Computed values

Task: estimate the SCAN+rVV10 result for triclinic PdGeS4 [P-1].
Answer: volume per atom 19.1 Å³ per atom

Q: What does r2SCAN give for Cs3CuF6 [P-1]?
A: The volume per atom is 20.4 Å³ per atom.

Task: estimate the evGW0@PBEsol result for half-Heusler NbIrGe [F-43m].
Answer: calculated bandgap 1.00 eV

Q: What does r2SCAN+rVV10 give for trigonal HfSnPtS6 [P3m1]?
A: The calculated direct band gap is 1.700 eV.

Task: estimate the OFR2 result for tetragonal CaScTaIr2 [I-4m2].
Answer: mean density of states in a window of roughly ±0.2 eV centred on EF 0.709 states/eV per atom

Task: estimate the PET-OMAD-S (machine-learned potential) result for orthorhombic Cu2GeSe2Te [Imm2].
Answer: wavenumber of the lowest-lying optical phonon at the Brillouin zone centre (negative if imaginary) 48.89 1/cm

Q: What does HSE06 give for rhombohedral Al2C3N6 [R-3c]?
A: The wavenumber of the lowest-lying optical phonon at the Brillouin zone centre (negative if imaginary) is 90.59 1/cm.

Task: estimate the r2SCAN result for hexagonal Mg2Si (magnesium silicide) [P63/mmc].
Answer: D_calc 2.181 g/cm³, average nearest-neighbor distance 2.796 Å, lattice parameter along the a axis 3.150 Å, lattice parameter c 13.59 Å and avg. NN distance at the Si site (12 neighbors) 2.973 Å
Measurements on Mg2Si (fluorite, Fm-3m) find a density of 1.94 g/cm³ (293 K).